Computed values

tetragonal Ba2LuTaO6 (space group No. 123) / r²SCAN / lattice parameter a 4.204 angstrom / unit-cell parameter c 8.417 angstrom / density 8.112 g/cc / avg. NN distance rNN 2.204 angstrom
monoclinic K2Zr2O5 (space group No. 12), cell parameters taken from K2Ti2O5 / HSE / computed band-gap energy 5.52 eV
rhombohedral Pb2CdSnTe4 (space group No. 160), -0.5% strain applied along the [0001] axis / r²SCAN / V/N 32.4 Å3/atom
orthorhombic MoSnS4 (space group No. 59) / HSE06+D3(BJ) / near-Fermi-level density of states (DOS, window half-width ≈ 0.4 eV) 0.236 states/eV per atom
monoclinic BaZrTiO5 (space group No. 15) / DFT-LDA / computed band-gap energy 3.48 eV
Co3Ni3Ge2Si4 (space group Pm), at 8 GPa / DFT-LDA (remark: doubtful: the average over energy may be far from the value at the Fermi level itself, and can even change the other way) / near-Fermi-level density of states (DOS, window half-width ≈ 0.4 eV) 0.511 states/eV per atom
trigonal Co2NiAl3 (space group No. 156) / EAM (force field) (remark: without LO-TO splitting) / highest optical phonon frequency at Γ 308 1/cm
orthorhombic Zr2TiCo3Cu6 (space group No. 69), (001) plane strained biaxially by +0.8% / PET-OMat-S (machine-learned potential) / V/N 13.4 Å3/atom
triclinic C4N5S3 (space group No. 2), (100) plane strained biaxially by -1% / HSE06+D3(BJ) / computed band-gap energy 0.00 eV
Cd3Y2O6 (space group R3m) / GW (G₀W₀@HSE06) / computed band-gap energy 2.56 eV
tetragonal Zr3Ta3In2 (space group No. 107) / r2SCAN+SOC / heat of formation -0.14 eV per atom
LiTaPtZn (space group F-43m) / N12 / heat of formation -0.38 eV per atom